Compound  Space group  Case  Method  Remark  Result
molybdenum (Mo)  Im-3m, no. 229  freestanding 1.34-nm-thick (110)-oriented thin film, decomposed using atomic-sphere projections, conduction along [1-1-1] at 300 K, film of 6 atomic planes  r²SCAN  -  proportion of the total ballistic conductance G_bal in atomic plane 1, counting from the top 23.9 %; proportion of the total ballistic conductance G_bal in atomic plane 2, counting from the top 12.4 %; proportion of the total ballistic conductance G_bal in atomic plane 3, counting from the top 13.7 %
non-crystalline In-Zn oxide of metal composition In:Zn = 1:1  -  O atom (bonded to 2 In and 2 Zn; 3.34 Å from the defect) at an O vacancy (charge 0; the missing O was bonded to 2 In and 2 Zn; nearest metals Zn at 1.6 Å, In at 2.0 Å, Zn at 2.1 Å, In at 2.3 Å and Zn at 3.4 Å)  r²SCAN  such values missed their lab check; a learned potential made the glass; it may ionize in a larger cell  ¹⁷O QCC (C_Q) 1.93 MHz; quadrupolar asymmetry 0.35
polar orthorhombic (Pca21) ZrO2 with La on 12.5% of the cation sites and Nb on 12.5% of the cation sites  -  stress-free, one quasi-random Zr24La4Nb4O64 cell, single domain, axis 1 the long one and 3 along the polarization as counted from fluorite  PBEsol  not checked against measurements; the polar phase is strongly distorted  effective d33,f of a film clamped by its substrate, along c -59.61 pm/V
amorphous phase of In-Ga-Zn-O with 1:1:2 cation stoichiometry  -  O atom (neighbours Zn at 1.92 Å (which has 4 O), In at 2.13 Å (5 O), Ga at 2.16 Å (4 O), In at 2.21 Å (6 O); 2.45 Å from the defect) at an O vacancy (charge 0; the missing O was bonded to 2 Ga and 1 Zn; nearest metals Ga at 1.6 Å, Ga at 1.6 Å, Zn at 2.4 Å, Zn at 3.2 Å and Zn at 3.6 Å)  LAK with a full core hole on r²SCAN geometries  such values missed their lab check; a learned potential made the glass  change in oxygen K-edge X-ray absorption onset energy from that of the same atom without the defect 0.12 eV; O K-edge XAS spectral centroid relative to that of the same atom in the absence of the defect -0.22 eV